Calculated properties

Formula & Symmetry & Functional & Formation energy from the elements [eV per atom] \\
\hline
Zr$_{8}$Si & I4/mmm & DFT (r2SCAN) & -0.1 \\